Simulation summary

Task: estimate the transition-state theory on HSE06-D3(BJ)//r²SCAN+rVV10 result for the reaction O-H* + Hf(NMe2)4 → O-Hf(NMe2)3* + HNMe2 (Hf(NMe2)4 = tetrakis(dimethylamido)hafnium) at a full inhibitor layer of methanesulfonic acid (bound by MeSO3H + OH* → CH3SO3* + H2O; 3.4 per nm²), less one molecule per cell, on amorphous SiO2 with 4.1 OH per nm² (1.45 nm² cell, gas at 10 Pa) (remark: not checked against measurements; an unconfirmed saddle; one patch of a glass that a learned potential made; the slab has a lower form; with estimated vibrations).
Answer: Arrhenius activation energy for reaction from the adsorbed state (250 °C) 0.12 eV, common logarithm of the forward reaction rate coefficient (per second, from the adsorbed state) at 250 °C 12.0, decadic logarithm of the reverse reaction rate constant, k in s⁻¹, at 250 °C 10.3 and log10 of the probability of reaction per gas-surface collision at 250 °C -4.1